Calculated properties

crystal; space group; system; method; remark; substitution energy E_sub [eV]
Cd3S2Se; No. 156; Cl dopant on a S site (site 2 of 2), 1 in 8; DFT-PBEsol; -; 0.4
ordered SnS1.5Se0.5; No. 46; Sb dopant on a Se site, 1 in 4; DFT (r2SCAN); doubtful: it includes the strain energy of another functional's geometry; 2.0